Calculated properties

PBEsol run on MoP, (10-10) film, about 8 Å thick, with As for the outermost P finished: work function = 4.72 eV